DFT results

Hg₄Mg₆SSeTe₈ (space group Pm, #6) by WC (remark: doubtful: it includes the strain energy of another functional's geometry) => ΔH_mix relative to Mg₃Hg₂STe₄ (R3m) and Mg₃Hg₂SeTe₄ (R3m) -0.928 meV atom⁻¹